First-principles data

r²SCAN run on MgZn₇Se₈ (F4̄3m), substitutional Co impurity at the Zn site, ordered alloy, Wyckoff position 4b, coordinated by 4 Se at an average distance of 2.47 Å finished: distance from the Co atom to its nearest neighbour, Se (charge 0) = 2.44 Å, displacement of the Co atom from the lattice site (charge 0) = 0.02 Å, distance from the Co atom to its nearest neighbour, Se (charge -1) = 2.41 Å, displacement of the Co atom from the lattice site (charge -1) = 0.11 Å